Simulation summary

compound; case; method; net spin on the atom (in its Voronoi cell) [electrons]
silicon (Si); H_i–Au_Si center, charge +1, spin 1/2, about C1 symmetry, nucleus: Si with 3 Si at 2.32 to 2.39 Å and 1 Au at 2.36 Å, 4.01 Å from the atom with the most spin; PBEsol on HSE06 geometries; 0.053